O2 as a molecular interstitial in an amorphous oxide with cation composition In:Ga = 1:2, at a site beside a void where it rests at charge 0 as a triplet O2 molecule, with O bonded to no metal, and O bonded to no metal by r2SCAN (remark: a learned potential made the glass; not checked against measurements, and a related check on crystals missed; one site in one model) => effective U of the defect 0.39 eV
CH2C(ads) → CHC(ads) + H(ads) on C54-TiSi2(131) (Si/Ti termination, a < b < c) by harmonic transition-state theory on RPBE//rev-vdW-DF2 => decadic logarithm of the forward rate coefficient in s⁻¹ at 200 °C 2.2, decadic logarithm of the forward rate coefficient in s⁻¹ at 300 °C 4.1, decadic logarithm of the forward rate coefficient in s⁻¹ at 400 °C 5.6, log₁₀(k_−1/s⁻¹), reverse step, per site with θ = 1 for each reacting adsorbate, T = 300 °C 8.5
gas-phase reaction AsCl2(OtBu) → AsCl2 + OtBu by a collision-limit estimate on ωB97M-V//PBE0-D3(BJ) (remark: not checked against measurements) => log10 of an upper bound on the high-pressure rate constant in s⁻¹ at 200 °C -13.5, log10 of an upper bound on the high-pressure rate constant in s⁻¹ at 300 °C -7.7, log10 of an upper bound on the high-pressure rate constant in s⁻¹ at 400 °C -3.7
amorphous InZnO_x (In/Zn = 1/1), In atom (bonded to 5 O and 1 H; to 6 O without the defect; 1.86 Å from the defect) at an O vacancy holding two H (charge 0; as two H on metals; the missing O was bonded to 3 In and 1 Zn; nearest metals Zn at 1.9 Å, In at 2.1 Å, In at 2.2 Å, In at 2.7 Å and Zn at 3.2 Å) by r2SCAN (remark: not checked against measurements; a learned potential made the glass; with the core hole its sign may differ) => initial-state In 1s core-level shift (CLS) from the mean In binding energy in the defect-free film -0.24 eV, initial-state ΔBE(In 1s) vs. the same atom without the defect 0.20 eV
zinc-blende AlP, P-site H, neutral, H relaxed off the site, like an interstitial beside a vacancy, 1e20 defects/cm³ by HSE06 (partly with r2SCAN force constants) + T-matrix and Boltzmann transport (remark: the same calculation in r2SCAN missed its lab check) => κL at 200 K 55.1 W m⁻¹ K⁻¹, κL at 400 K 32.9 W m⁻¹ K⁻¹, κL at 600 K 24.4 W m⁻¹ K⁻¹
bare W(110), C atom (bonded to 3 H and Si; one of 3 alike) of intact adsorbed SiMe3(NMe2), coverage 0.88 per nm² by r2SCAN ΔSCF on r2SCAN+rVV10 geometries (remark: its lab check passed, but had no case like this; the hole is probably overscreened in this small cell; a charge-transfer final state, so the main line may lie higher) => C 1s core-level binding energy relative to EF (calibrated against one experimental peak) 285.20 eV
OH-terminated amorphous Al2O3 (7.2 OH nm⁻²), reaction iPrOH → OiPr* + H* (by O-H scission; iPrOH = isopropanol), 1.11 nm² cell, gas at 10 Pa by transition-state theory on r2SCAN+rVV10 (remark: this method missed its lab check on sticking probabilities; one patch of a glass that a learned potential made; the product can fall back, so it assumes a further step that takes 1 s; the product is barely a minimum; the slab has a lower form; with estimated vibrations) => common logarithm of the net per-site reaction rate in s⁻¹ at 150 °C, competition from other reactions ignored -6.8, common logarithm of the net per-site reaction rate in s⁻¹ at 250 °C, competition from other reactions ignored -7.6, common logarithm of the net per-site reaction rate in s⁻¹ at 350 °C, competition from other reactions ignored -8.6, common logarithm of the net per-site reaction rate in s⁻¹ at 450 °C, competition from other reactions ignored -9.3
pristine (111) facet of Cu, ordered monolayer of the phosphonic acid C10H6F17O3P (R-PO(OH)2 → RPO3H* + ½ H2, R = 1H,1H,2H,2H-perfluorodecyl), 3.04 molecules per nm², 1 per cell by r2SCAN+rVV10 on rev-vdW-DF2 geometries (remark: this kind of calculation missed its lab check; such changes were mostly too negative) => work function shift ΔΦ on coating 0.11 eV
amorphous GaZnO_x (Ga/Zn = 5/1), O atom (of a hydroxyl; neighbours Ga at 1.85 Å (which has 4 O), Zn at 2.01 Å (5 O); H at 0.966 Å; 0.97 Å from the defect) at interstitial H (charge +1; as a hydroxyl; nearest metals Ga at 2.5 Å, Zn at 2.6 Å, Ga at 2.8 Å, Ga at 3.4 Å and Zn at 3.5 Å) by r2SCAN (remark: such values missed their lab check; a learned potential made the glass; includes a lasting rearrangement of the glass; the sign means little, as η is near 1) => ¹⁷O quadrupolar coupling constant C_Q -7.27 MHz, asymmetry ηQ of the quadrupole coupling tensor 0.99
single Pt atom on freestanding pristine monolayer 1H-WSe2, at the transition state for passing through by r2SCAN+rVV10 => deformation energy, E_def, of the 2D sheet 5.96 eV
N(CH3)3-covered Al-terminated Al3Ta(110), 1.4 nm² cell by rev-vdW-DF2 => work function at a coverage of 0.7 per nm² 3.23 eV, average Bader charge per adsorbate at a coverage of 0.7 nm⁻² -0.11 e, work function at a coverage of 1.4 per nm² 2.66 eV, average Bader charge per adsorbate at a coverage of 1.4 nm⁻² -0.13 e, work function at a coverage of 2.2 per nm² 2.25 eV, average Bader charge per adsorbate at a coverage of 2.2 nm⁻² -0.14 e
gaseous (CH3)3CNH2 by ωB97X-D3(BJ) => net dipole moment 1.29 D
bromine adatom on unpassivated Si(100) with dimers buckled in a p(2×2) pattern, coverage 0.85 per nm² by RPBE-D3//r2SCAN+rVV10 (remark: the same calculation in r2SCAN+rVV10 missed its lab check) => adsorption energy E_ads (negative = exothermic) -3.19 eV, E_ads (vs. ½ Br2) -2.07 eV
Cl-terminated Si0.5Ge0.5(100)-(2×1) (one Cl per dimer atom) after adsorption of 13.1 O atoms/nm², removal of one surface atom as SiCl2(g), 1.23 nm² cell by r2SCAN+rVV10 (remark: not checked against measurements; a rebuilt layer, which a real surface needn't reach; an upper bound; one random arrangement of the alloy) => energy required for removal at the least strongly held site found, any ligands being taken from the surface 4.47 eV
P substituting for Si at the Σ11 (113)[1-10] symmetric tilt grain boundary in fluorite CoSi2, 1.07 solute atoms per nm² by LAK + Landauer transport (remark: the same calculation in r2SCAN missed its lab check on pure metals' clean boundaries; may not be converged) => solute contribution to the specific grain boundary resistance 0.17 fΩ m², RA 2.23 fΩ m², R̄ 63.9 %, Landauer conductance per unit area 0.2864 ×10¹⁵ S/m²
(Nb, N) co-substituted perovskite SrTiO3 (1 Nb on Ti sites and 1 N on O sites per 4 formula units), lowest arrangement found, stress-free, space group P4, pseudocubic axes a ≤ b ≤ c by PBEsol on r2SCAN+rVV10 geometries (remark: this method missed its lab check) => clamped-ion permittivity ε∞,a 6.21, b-axis optical permittivity 6.21, high-frequency dielectric constant along c 6.30
interstitial H in a stack of monoclinic HfO2(010) between W(110) electrodes with 5.6 more O per nm², 3.3 Å inside the electrode from interface 1, 9.4×10¹³ per cm² by HSE06 (remark: one site in one model; only its sign was checked against measurements) => electron barrier shift (positive for an increase in effective work function) 0.00 eV
SnCl2⁻ + Br dissociation channel of isolated SnCl2Br⁻ by ωB97M-V//ωB97X-D3(BJ) (remark: not checked against measurements) => D(0 K) 3.73 eV
Bi-doped polar orthorhombic Hf0.5Zr0.5O2 (Pca2₁) with Bi on 12.5% of cation sites and charge-compensating vacancies on 3.12% of O sites, stress-free, one quasi-random Hf14Zr14Bi4O62 cell, uniform polarization reversal with the polar and spacer layers swapping roles by r2SCAN (remark: not checked against measurements) => activation barrier for ferroelectric switching 32.7 meV per formula unit, energy difference between the reversed and initial states at fixed dopant positions 23.8 meV per formula unit, half the switched polarization along c 37.1 μC cm⁻²
dissociative electron attachment to gas-phase NbO2Cl yielding Cl⁻ and NbO2 by CCSD(T)//ωB97X-D3(BJ) (remark: not checked against measurements; some of this molecule's thresholds have a large triples correction) => thermochemical threshold Eth(0 K) 1.15 eV
In-Ga-Zn oxide (amorphous, 1:3:6 metal atomic ratio), Zn atom (bonded to 4 O; 3.25 Å from the defect) at an O vacancy holding one H (charge +1; as H on metal; the missing O was bonded to 2 In, 1 Ga and 1 Zn; nearest metals In at 1.8 Å, Zn at 2.2 Å, Ga at 2.2 Å, In at 2.5 Å and Zn at 3.4 Å) by r2SCAN (remark: not checked against measurements; a learned potential made the glass; includes a lasting rearrangement of the glass; without the cell's charged background, about 0.2 eV higher per unit of positive charge; with the core hole its sign may differ) => initial-state Zn 1s core-level shift (CLS) from the mean Zn binding energy in the defect-free film -0.04 eV, initial-state ΔBE(Zn 1s) vs. the same atom without the defect 0.02 eV
amorphous Ga-Zn oxide (Ga:Zn = 2:1), O atom (neighbours Ga at 1.84 Å (which has 4 O), Ga at 1.84 Å (4 O), Zn at 2.05 Å (4 O); 2.13 Å from the defect) at an O vacancy (charge +2; the missing O was bonded to 1 Ga and 2 Zn; nearest metals Ga at 1.9 Å, Zn at 2.9 Å, Ga at 2.9 Å, Zn at 3.0 Å and Zn at 3.1 Å) by LAK on r2SCAN geometries (remark: such values missed their lab check; a learned potential made the glass) => ¹⁷O quadrupolar coupling constant C_Q 4.11 MHz, asymmetry ηQ of the quadrupole coupling tensor 0.80
glassy HfOF2, reaction Hf* + 4 F* + 2 HBr(g) → Hf vacancy + HfF2Br2(g) + 2 HF(g) at a top Hf atom (originally bonded to 6 F), 1.39 nm² cell by HSE06-D3(BJ)//r2SCAN+rVV10 (remark: r2SCAN+rVV10 missed its lab check on which materials etch; one site of one small amorphous model) => overall reaction energy, normalised to the number of atoms removed 2.76 eV
gas-phase dissociative ionization e⁻ + Mo(NtBu)2Cl → Mo(NtBu)Cl⁺ + NtBu + 2 e⁻ by ωB97M-V//ωB97X-D3(BJ) (remark: not checked against measurements) => thermochemical threshold Eth(0 K) 11.63 eV
In-Ga-Zn oxide (amorphous, 1:2:1 metal atomic ratio), Ga atom (bonded to 5 O; to 4 O without the defect; 3.28 Å from the defect) at an O vacancy holding one H (charge +1; as H on metal; the missing O was bonded to 3 Ga; nearest metals Ga at 1.7 Å, Ga at 2.7 Å, Zn at 3.2 Å, Ga at 3.3 Å and Zn at 3.5 Å) by r2SCAN (remark: such values missed their lab check; a learned potential made the glass) => nuclear quadrupole coupling constant C_Q of ⁷¹Ga 22.1 MHz, asymmetry ηQ of the quadrupole coupling tensor 0.22
adatom of silicon on the Si-terminated (110) facet of RhSi (B20), ideal cut, lowest-energy termination by RPBE + transition-state theory with r2SCAN vibrations (remark: the same calculation in r2SCAN missed its lab check on pure metals' adatoms) => lg D_defect (D in cm²/s, 300 °C, along [001]) -7.5, log10 of the surface mass-transport diffusivity δD (cm³/s) at 100 °C along [001], stoichiometric crystal -27.1, log10 of the surface mass-transport diffusivity δD (cm³/s) at 300 °C along [001], stoichiometric crystal -20.7, log10 of the surface mass-transport diffusivity δD (cm³/s) at 400 °C along [001], stoichiometric crystal -19.0
ZrO2:Gd (6.25 cat%) in the monoclinic P21/c phase with compensating V_O on 1.56% of sites, clamped to the polar phase's (111) plane at +1% biaxial strain, in its own lowest orientation, one quasi-random Zr30Gd2O63 cell by r2SCAN+rVV10 (remark: not checked against measurements) => film energy relative to the polar orthorhombic phase (Pca2_1) film 35.5 meV per formula unit
Re2Al [I4/mmm, No. 139], N at an interstitial site by LAK + defect scattering theory (remark: not checked against measurements) => direction-averaged residual resistivity per atomic percent in the dilute limit 16.9 μΩ cm per at.%
amorphous InGaZnO4 of low density (4.75 g/cm³), In atom (neighbours O at 2.07, 2.10, 2.14, 2.22 and 2.24 Å; nearest metal Zn at 3.17 Å; 4.54 Å from the defect) at an O vacancy (charge +1; the missing O was bonded to 2 In and 1 Ga; nearest metals Ga at 1.8 Å, In at 2.3 Å, In at 2.6 Å, Zn at 2.7 Å and Ga at 3.1 Å) by r2SCAN (remark: not checked against measurements; a learned potential made the glass; this method's Ga and In couplings were 30 to 70% too small in two measured radicals; the isotropic part lacks core polarization; this form is never the stable one in HSE06) => a_iso(¹¹⁵In) 89.0 MHz, principal value of A(¹¹⁵In) with the smallest magnitude 87.3 MHz, second-strongest principal hyperfine coupling to the indium-115 nucleus 87.8 MHz, largest-magnitude principal value of the ¹¹⁵In hyperfine tensor 91.8 MHz
neutral Sr atom interacting with a neutral Xe atom in vacuum, lowest electronic state found, positive if the Xe end is positive by scalar-relativistic r2SCAN => μ(R = 0.8 Å) -1.35 D, μ(R = 0.9 Å) -1.23 D, μ(R = 1 Å) -1.20 D, μ(R = 1.1 Å) -1.04 D, μ(R = 1.2 Å) 0.76 D, μ(R = 1.3 Å) 1.07 D
a free-standing (-111) film of 8 cation layers cut from monoclinic (P21/c) ZrO2, bare by r2SCAN on r2SCAN+rVV10 geometries (remark: not checked against measurements) => surface energy (mean of both faces) 1.14 J/m2, ΔE_tot w.r.t. the bulk P21/c phase 196.9 meV per cation, vacuum-level difference ΔE_vac between the two sides (absolute value) 0.00 eV
CH2CNH* on Rh(111) by optB88-vdW//rev-vdW-DF2 (remark: the same calculation in rev-vdW-DF2 missed its lab check on binding energies) => adsorption Gibbs free energy ΔG_ads(T, p) at T = 200 °C and p = 10 Pa, harmonic approximation -0.85 eV, adsorption Gibbs free energy ΔG_ads(T, p) at T = 300 °C and p = 10 Pa, harmonic approximation -0.56 eV, adsorption Gibbs free energy ΔG_ads(T, p) at T = 400 °C and p = 10 Pa, harmonic approximation -0.28 eV